[r2SCAN+rVV10//rev-vdW-DF2] dissociation of adsorbed Si2H6 into 2 adsorbed SiH3 on the Si-terminated TaSi2(10-12) surface precovered with 6.5 I per nm², 1.53 nm² cell (remark: the same calculation in rev-vdW-DF2 missed its lab check on clean surfaces' barriers; the surface itself rearranges; the layer rearranges into a higher form than its reference, and a lower one may exist; the search may have missed a lower arrangement of the layer; any barrier to entering the layer is left out; no saddle, and the path may rise further): highest energy on the proposed pathway, relative to the vapor-phase reactant = 1.27 eV
[r2SCAN+rVV10//rev-vdW-DF2] the reaction AlH(CH3)2* → Al(CH3)2* + H* on Al-terminated γ-TiAl(110) precovered with 3.7 CH3CH(CH3)O per nm², 1.37 nm² cell (remark: the same calculation in rev-vdW-DF2 missed its lab check on clean surfaces' barriers; the layer rearranges into a higher form than its reference, and a lower one may exist; the search may have missed a lower arrangement of the layer; the barrier may be far too high, as the top wasn't joined to the reactant; any barrier to entering the layer is left out; no saddle, as the path falls straight to the products; the slab's lower magnetic state isn't used; further bonds break past the saddle): highest energy on the proposed pathway, relative to the vapor-phase reactant = -1.14 eV